[MACE-MPA-0 (machine-learned potential)] Ni₂PdGe in P4/mmm: volume = 12.7 Å³/atom
[DFT (PBEsol)] Cu₂TlGaSe₄ in I-4: formation energy = -0.33 eV/atom
[SevenNet-0 (machine-learned potential)] RbNa₂Bi in Fm-3m: volume = 33.3 Å³/atom
[hybrid DFT (HSE06)] Sc2TiTe4 in Cmmm: density of states within about 0.2 eV of the Fermi level = 0.253 states/eV per atom, spin polarisation near the Fermi level = 46.62 %, largest spin moment on one atom = 1.336 μB
[DFT (r2SCAN)] TiNbMoCu in F-43m: volume = 15.5 Å³/atom
[DFT (LDA)] HfTiSe2Te2 in P3m1, -1% biaxial strain in the (0001) plane: calculated band gap = 0.00 eV
[OFR2] Y₂Rh₃Ge in R-3m (remark: doubtful: it includes the strain energy of another functional's geometry): formation energy = -0.88 eV/atom
[DFT (PBEsol)] Ti₅Cu in Cmmm, cell parameters taken from V₅Cu (remark: without LO-TO splitting): highest zone-center phonon frequency = 320 cm-1
[PBEsol+DMFT] W₂VB₄ in Immm: largest lasting moment of a d shell in the paramagnet = 0.130 μB, largest instantaneous moment of a d shell = 1.786 μB, mass enhancement of the quasiparticles = 1.101
[PET-OMat-S (machine-learned potential)] AuInTe4 in C2/m, +3% biaxial strain in the (001) plane, other dimensions held: energy relative to the unstrained cell = 9.691 meV/atom, mean in-plane stress, positive in tension = 1.621 GPa
[PET-OMAD-S (machine-learned potential)] LaPt4Zn in F-43m: volume = 18.1 Å³/atom
[DFT (r2SCAN)] Nb₇Mo in P4/mmm: volume = 17.7 Å³/atom
[hybrid DFT (HSE06)] B1 VC: calculated band gap = 0.00 eV; vs experiment: band gap = 0 eV (NaCl type, a metal, no gap)
[hybrid DFT (HSE06)] CsRb₂GaF₆ in P-1: calculated band gap = 7.97 eV
[hybrid DFT (HSE06)] alpha-NaFeO2-type SrHfN₂, (0001) plane strained biaxially by -1%: calculated band gap = 0.89 eV
[hybrid DFT (HSE06)] ordered In₀.₂Sc₀.₂Al₀.₆N in R3m: calculated smallest direct gap = 2.663 eV
[MS1] Li₂PdH₆ in Fm-3m: mean electron effective mass = 0.40 m_e
[r2SCAN+D3(BJ)] Cu₂VS₄ in P-42m: volume = 20.2 Å³/atom
[hybrid DFT (HSE06)] Fe₃Si in Fm-3m, -2.4% [001] uniaxial strain (remark: without LO-TO splitting): highest zone-center phonon frequency = 314 cm-1
[BLYP+U] ordered ZnS₀.₇₅Se₀.₂₅ in P-4m2, at 16 gigapascals: volume = 17.8 Å³/atom
[hybrid DFT (HSE06)] TiPS in Immm (remark: without LO-TO splitting): highest zone-center phonon frequency = 481 cm-1
[DFT (PBEsol)] MgZnO2 in P4/mmm, at 15 GPa: lowest optical phonon at the zone centre (negative if imaginary) = 194.7 cm⁻¹, mean lattice thermal conductivity at 300 K = 34.90 W/(m K), lattice thermal conductivity across the c axis at 300 K = 35.23 W/(m K), lattice thermal conductivity along the c axis at 300 K = 34.25 W/(m K), mean lattice thermal conductivity at 300 K with a single isotope of each element = 36.56 W/(m K)
[MACE-MPA-0 (machine-learned potential)] SrYGa in P4/nmm: formation energy = -0.35 eV/atom
[DFT (PBEsol)] Ba₂BN₂Br in R-3m: volume = 24.6 Å³/atom
[vdW-DF-C09] Cs₂NaZnF₆ in Fm-3m, at 16 gigapascals: volume = 13.2 Å³/atom
[DFT (r2SCAN)] GeSi₂ in C2/m: volume = 20.9 Å³/atom
[PBEsol+SOC] HfNi₃Zn₄ in I4/mmm, cell parameters taken from HfTi₃Zn₄: density of states within about 0.2 eV of the Fermi level = 1.176 states/eV per atom, largest spin moment on one atom = 0.048 μB
[hybrid DFT (HSE06)] Sc₃HfZr₂Ni₆ in C2/m, (001) plane strained biaxially by +1%: calculated band gap = 0.00 eV
[DFT (PBEsol)] Mo3CuAl2 in Pm, on the lattice of Ti3CuAl2: density of states within about 0.2 eV of the Fermi level = 0.746 states/eV per atom, Drude plasma energy (mean over directions) = 3.007 eV, resistivity times mean free path, ρλ (mean over directions) = 15.83 10⁻¹⁶ Ω m²
[rVV10] SeS in P1, (010) plane strained biaxially by +1.5% (remark: doubtful: it relaxed to a cell whose proportions differ from the given one's by over 8%; without LO-TO splitting): highest zone-center phonon frequency = 385 cm-1
[hybrid DFT (HSE06)] HfNb₂WP₄ in Pmm2: density of states within about 0.2 eV of the Fermi level = 0.196 states/eV per atom
[DFT (r2SCAN)] ordered Mg₀.₂Cd₀.₈S₀.₄Se₀.₆ in Imm2, (001) plane strained biaxially by +3%: energy relative to the unstrained cell = 6.197 meV/atom, mean in-plane stress, positive in tension = 1.198 GPa